Calculated properties

compound	symmetry	system	functional	remark	result
gallium nitride	P6₃mc	wurtzite structure, in shear on (11-20) along [0001], other stresses relaxed	RPBE	-	τ_true at shear strain γ = 1.4% 1.22 GPa; τ_true at shear strain γ = 3.5% 3.04 GPa; τ_true at shear strain γ = 7% 6.05 GPa; τ_true at shear strain γ = 10.5% 9.02 GPa; τ_true at shear strain γ = 14% 11.9 GPa; τ_true at shear strain γ = 17.5% 14.7 GPa
the reaction Co(tmeda)Cl2* + AlI3* → Co(tmeda)Cl* + AlClI3* on Al/Co-terminated CoAl(110)	-	tmeda: tetramethylethylenediamine	rev-vdW-DF2	this method missed its lab check; an adsorbate has partly split; only an estimate, as no saddle converged; further bonds break past the saddle	reaction barrier referenced to the separately adsorbed reactants 0.22 eV
zirconia	Pca2₁	silicon incorporated on the zirconium sublattice (Si_Zr)	DFT (r2SCAN)	-	Bader charge on Si for defect charge state q = 0 3.28 e; Bader charge on Si for defect charge state q = -1 2.52 e; Bader charge on Si for defect charge state q = -2 1.90 e
gas-phase dissociative ionization e⁻ + RhCp(CO)(SMe2) → RhCp(CO)⁺ + Me2S + 2 e⁻	-	-	B2GP-PLYP-D3(BJ)//ωB97X-D3(BJ)	not checked against measurements	thermodynamic threshold (T = 0 K) 8.87 eV
wz-GaN with a cation-site Lu concentration of 50%	-	stress-free, one quasi-random Ga24Lu24N48 cell	DFT (PBEsol)	not checked against measurements	unit-cell edge length a 3.469 Å; c lattice parameter 5.219 Å
missing O atom with 2 H atoms added, near the boundary of amorphous HfO₂ on amorphous In₂O₃	-	0.6 Å into the amorphous In2O3 from interface 1	HISS	one site in one model; a lower structure may be missing; the passivant doesn't stay bonded at the defect; not checked against measurements	energy required to remove 2 H as free atoms, with the charge staying at +2 6.18 eV
one Pt atom on free-standing pristine graphene, at 4% biaxial tension	-	-	RPBE on r²SCAN+rVV10 geometries	the same calculation in r2SCAN+rVV10 missed its lab check	adsorption energy at the most stable site, relative to the isolated atom (positive = bound) 1.34 eV; energy at the top of the pass-through barrier, relative to the atom far from the sheet 6.01 eV
Rh_5 on the α-cristobalite SiO₂(101) surface, surface F concentration 4.9 nm⁻²	-	unreacted with the surface	rev-vdW-DF2	the same calculation in r2SCAN+rVV10 missed its lab check; rests on an intact structure that is metastable against reacting with the surface	energy of the heaped or upright form less the flat-lying form -1.67 eV